compound & case & functional & work function [eV] \\
\hline
AlAu$_{2}$Ti & (110) film, thickness ≈ 9 Å & DFT (PBEsol) & 4.42 \\